Computed values

glassy AlF$_{3}$, ligand transfer F* + AlCl(CH3)2 → Cl* + AlF(CH3)2, which hands Cl to a top Al atom (originally bonded to 5 F), 1.39 nm² cell | transition-state theory on HSE06-D3(BJ)//r2SCAN+rVV10 (remark: r2SCAN+rVV10 missed its lab check on barriers; a higher saddle may lie on the way; a lower path may exist; one site of one small amorphous model; the barrier may be largely the molecule's release from another site; the products lie above the transition state) | log10 of the rate constant of crossing the barrier in s⁻¹ (from the adsorbed state, 150 °C) 0.4 | log10 of the rate constant of crossing the barrier in s⁻¹ (from the adsorbed state, 250 °C) 2.7 | log10 of the rate constant of crossing the barrier in s⁻¹ (from the adsorbed state, 350 °C) 4.4
gas-phase dissociation InMe2(CH2Ph)⁻ → InMe2 + CH2Ph⁻ | ωB97M-V//ωB97X-D3(BJ) (remark: not checked against measurements) | dissociation energy at 0 K 1.96 eV